amorphous HfO2 surface bearing 6.7 OH groups per nm², reaction [C4H9S]* + ZrCp(NMe2)3 → NMe2* + [C4H9S]Zr(C5H5)(NMe2)2 (ZrCp(NMe2)3 = (cyclopentadienyl)tris(dimethylamido)zirconium) at a full inhibitor layer of butanethiol (bound by BuSH + OH* → C4H9S* + H2O; 3.3 per nm²), in-plane cell area 1.19 nm² / rev-vdW-DF2//r²SCAN+rVV10 (remark: not checked against measurements; one patch of a glass that a learned potential made) / reaction energy (from the separated reactants to the adsorbed products): -0.34 eV / reaction energy (from the separated reactants to the separated products): 0.30 eV
bare Co(0001), reaction C2H3O2* + H2O → AcOH + OH* at a full inhibitor layer of acetic acid (bound by AcOH → C2H3O2* + ½ H2; 6.8 per nm²), 1.47 nm² cell / r²SCAN+rVV10 (remark: this method missed its lab check on layers' densities and losses; from a constrained structure, not a true saddle) / activation barrier (from the adsorbed state): 0.63 eV / transition-state energy (relative to the separated reactants): -0.02 eV
amorphous MoO3 with 4.1 OH per nm² (a model of molybdenum's native oxide), reaction O-[C3H9Si]* + MoCl5 → O-MoCl4* + [C3H9Si]Cl at a full inhibitor layer of (dimethylamino)trimethylsilane (bound by SiMe3(NMe2) + H* → SiC3H9* + C2H7N; 2.7 per nm²), 1.46 nm² cell / r²SCAN+rVV10 (remark: an unconfirmed saddle; one patch of a glass that a learned potential made) / Bader charge of the reacting O atom at the transition state: -1.20 e / Bader charge of the reacting Si atom at the transition state: 2.87 e / Bader charge of the reacting Mo atom at the transition state: 2.17 e / Bader charge of the reacting Cl atom at the transition state: -0.54 e
TiN(100) (clean surface), reaction [C4H9S]* + RuCpEt(CO)2 → [C4H9S]Ru(C5H5)Et(CO)* + CO (RuCpEt(CO)2 = dicarbonyl(cyclopentadienyl)(ethyl)ruthenium) at a full inhibitor layer of butanethiol (bound by BuSH → C4H9S* + ½ H2; 5.6 per nm²), less one molecule per cell,, 1.78 nm² supercell, gas pressure 10 Pa / transition-state theory on optB88-vdW//r²SCAN+rVV10 (remark: not checked against measurements; a higher saddle may lie on the way; from a constrained structure, not a true saddle; its electronic state is in doubt; the reference layer relaxed to a lower form; with estimated vibrations) / Arrhenius activation energy of the reaction from the adsorbed state (250 °C): 3.19 eV / log10 of the rate constant of the reaction from the adsorbed state in s⁻¹ (250 °C): -18.8
clean (111) surface of copper, reaction C8H20NSi* + H2 → SiMe2(nBu)(NMe2) + H* at a full inhibitor layer of butyl(dimethylamino)dimethylsilane (bound by SiMe2(nBu)(NMe2) → SiC8H20N* + ½ H2; 1.3 per nm²), 1.48 nm² supercell, gas pressure 10 Pa / transition-state theory on optB88-vdW//r²SCAN+rVV10 (remark: r2SCAN+rVV10 missed its lab check on layers' densities and losses) / Arrhenius activation energy of the reaction from the adsorbed state (250 °C): 0.80 eV / log10 of the rate constant of the reaction from the adsorbed state in s⁻¹ (250 °C): 2.5 / log10 of the reverse rate constant in s⁻¹ (250 °C): -4.2 / Arrhenius activation energy of desorption of the gaseous product (250 °C): 1.39 eV / log10 of the rate constant of desorption of the gaseous product in s⁻¹ (250 °C): 4.7 / log10 of the reaction probability per collision (250 °C): -9.8
clean (110) surface of molybdenum, reaction [C6H13S]* + MoO2Cl2 → Cl* + [C6H13S]MoO2Cl* at a full inhibitor layer of hexanethiol (bound by HexSH → C6H13S* + ½ H2; 5.9 per nm²), 1.54 nm² supercell, gas pressure 10 Pa / transition-state theory on optB88-vdW//r²SCAN+rVV10 (remark: not checked against measurements; from a constrained structure, not a true saddle; other bonds change too; the top may be a constrained point on the way into the layer; with estimated vibrations) / log10 of the net rate per site in s⁻¹, ignoring competing reactions (250 °C): -20.3 / log10 of the net rate per site in s⁻¹, ignoring competing reactions (400 °C): -15.9 / log10 of the net rate per site in s⁻¹, ignoring competing reactions (550 °C): -13.0
NH2/NH-terminated amorphous Si3N4 (4.3 NH2/nm², 4.3 NH/nm²), reaction [C8H17O3P]H* + HfCp(NMe2)3 → [C8H17O3P]Hf(C5H5)(NMe2)2* + HNMe2 (HfCp(NMe2)3 = (cyclopentadienyl)tris(dimethylamido)hafnium) at a full inhibitor layer of octylphosphonic acid (bound by OctPO3H2 + NH2* → PC8H18O3* + NH3; 4.3 per nm²), less one molecule per cell,, 1.16 nm² supercell, gas pressure 10 Pa / transition-state theory on optB88-vdW//r²SCAN+rVV10 (remark: not checked against measurements; its edge-sharing tetrahedra may be unusually reactive; one patch of a glass that a learned potential made; the reference layer relaxed to a lower form; the slab has a lower form; with estimated vibrations) / Arrhenius activation energy of the reaction from the adsorbed state (250 °C): 1.75 eV / log10 of the rate constant of the reaction from the adsorbed state in s⁻¹ (250 °C): -7.9 / log10 of the reverse rate constant in s⁻¹ (250 °C): -3.7 / Arrhenius activation energy of desorption of the gaseous product (250 °C): 0.83 eV / log10 of the rate constant of desorption of the gaseous product in s⁻¹ (250 °C): 10.4 / log10 of the reaction probability per collision (250 °C): -18.8
hydroxylated (-111) surface of monoclinic ZrO2, with 4.5 bridging OH groups per nm², HfCl4 adsorbed on a full inhibitor layer of acetic acid (bound by AcOH + OH* → C2H3O2* + H2O; 4.5 per nm²), less one molecule per cell,, 1.33 nm² supercell, gas pressure 10 Pa / transition-state theory on HSE06-D3(BJ)//r²SCAN+rVV10 (remark: not checked against measurements; with estimated vibrations) / log10 of the equilibrium fractional coverage by the intact molecule, ignoring reactions (250 °C): 0.0